First-principles data

HSE06 gives tetragonal K$_{2}$Mg$_{2}$SSe$_{2}$ in I-4m2, No. 119 a magnetic moment per atom of 0.00 Bohr magnetons per atom.

r²SCAN predicts that tetragonal Ga$_{2}$MgN$_{4}$Sn in P-42$_{1}$c, No. 114 has a magnetic moment per atom of 0.00 Bohr magnetons per atom.

r²SCAN predicts that Sc3Ru4Al12 in P63/mmc has a magnetic moment per atom of 0.03 Bohr magnetons per atom.

r²SCAN gives orthorhombic BNiW in Pnma, No. 62 a magnetic moment per atom of 0.00 Bohr magnetons per atom.

r²SCAN gives orthorhombic Co$_{2}$FeNiPt$_{2}$ in Cmmm, No. 65 a magnetic moment per atom of 1.42 Bohr magnetons per atom.

r2SCAN+rVV10 predicts that trigonal I$_{2}$SbV in P-3m1, No. 164 has a magnetic moment per atom of 0.00 Bohr magnetons per atom.

r²SCAN gives tetragonal Mg$_{2}$NiPt$_{9}$ in P4/mmm, No. 123 a magnetic moment per atom of 0.00 Bohr magnetons per atom.

r2SCAN+rVV10 gives cubic NbS$_{4}$Tl$_{3}$ in I-43m, No. 217 a magnetic moment per atom of 0.00 Bohr magnetons per atom.

r²SCAN gives Ti2Au2Zn in I4/mmm a magnetic moment per atom of 0.00 Bohr magnetons per atom.

HSE06 gives tetragonal O$_{3}$PbTh in P4/nmm, No. 129 a magnetic moment per atom of 0.00 Bohr magnetons per atom.

r²SCAN gives cubic IrSiTa in F-43m, No. 216 a magnetic moment per atom of 0.00 Bohr magnetons per atom.

PBEsol gives Na3Ga3(TeO6)(AsO4)2 in P321 a magnetic moment per atom of 0.00 Bohr magnetons per atom.

r²SCAN gives monoclinic Li$_{3}$NbO$_{4}$ in C2/m, No. 12 a magnetic moment per atom of 0.00 Bohr magnetons per atom.

r2SCAN+U predicts that triclinic Mo$_{7}$O$_{24}$P$_{6}$ in P-1, No. 2 has a magnetic moment per atom of 0.00 Bohr magnetons per atom.

r²SCAN gives tetragonal Mg$_{3}$O$_{16}$V$_{9}$ in P-4m2, No. 115 (remark: the magnetic order is undecided) a magnetic moment per atom of 0.04 Bohr magnetons per atom.

r²SCAN gives monoclinic AuNiPb$_{3}$ in P2$_{1}$/m, No. 11 a magnetic moment per atom of 0.00 Bohr magnetons per atom.